Calculated properties

We ran RPBE on r²SCAN+rVV10 geometries on a shorted metal-ferroelectric-metal structure of Pca2_1 Hf<sub>0.5</sub>Zr<sub>0.5</sub>O<sub>2</sub>(001) with Mo(110) as top and bottom electrodes (8 cation planes thick, ordered alloy, bcc Mo strained to fit the film, abrupt single-domain model, polarization counted from cubic fluorite, with 1/2 N added for each outermost cation at its top interface) (remark: not checked against measurements; such voltages were far off in lab checks, mostly with the wrong sign) and found that its V<sub>built</sub>-in (top-electrode minus bottom-electrode electron barrier, zero electric displacement) is -0.03 V.

We ran RPBE on r²SCAN+rVV10 geometries on a shorted metal-ferroelectric-metal structure of Pca2_1 Hf<sub>0.5</sub>Zr<sub>0.5</sub>O<sub>2</sub>(001) with W(110) as top and bottom electrodes (8 cation planes thick, ordered alloy, bcc W strained to fit the film, abrupt single-domain model, polarization counted from cubic fluorite, with 1/2 H added for each outermost cation at its top interface) (remark: not checked against measurements; such voltages were far off in lab checks, mostly with the wrong sign) and found that its V<sub>built</sub>-in (top-electrode minus bottom-electrode electron barrier, zero electric displacement) is 0.04 V.

We ran r²SCAN+rVV10 on a shorted metal-ferroelectric-metal structure of Pca2_1 Hf<sub>0.5</sub>Zr<sub>0.5</sub>O<sub>2</sub>(111) with Ru(0001) as top and bottom electrodes (6 cation planes thick, ordered alloy, hcp Ru strained to fit the film, abrupt single-domain model, polarization counted from cubic fluorite, with 1/2 F added for each outermost cation at its top interface) (remark: not checked against measurements; such voltages were far off in lab checks, mostly with the wrong sign) and found that its V<sub>built</sub>-in (top-electrode minus bottom-electrode electron barrier, zero electric displacement) is -0.03 V.